Calculated properties

Ba$_{4}$SrAu$_{5}$ (P4/mmm) | r²SCAN | mean Bader effective charge Q$_{B}$ of Ba: 1.23 e | mean Bader effective charge Q$_{B}$ of Sr: 1.37 e | mean Bader effective charge Q$_{B}$ of Au: -1.25 e
SrB$_{2}$H$_{6}$ (R3m) | r²SCAN+rVV10 | m$_{e}$* (∥ ab): 1.4 m_0 | electron effective mass m$_{e}$* along the c direction: 3.6 m_0